Calculated properties

r2SCAN+rVV10 gives MoF6 adsorbed on HfO<sub>2</sub> (amorphous, bare surface) (1.19 nm² cell) (remark: a lower, reacted state exists; includes a rearrangement of the surface; one patch of a glass that a learned potential made) a nearest-neighbour distance from the molecule's Mo to surface O of 1.72 Å, a nearest-neighbour distance from the molecule's F to surface Hf of 2.14 Å, a maximum Mo-F bond elongation upon adsorption of 17 % and a net molecular charge in the adsorbed state (Bader partitioning) of -0.74 e.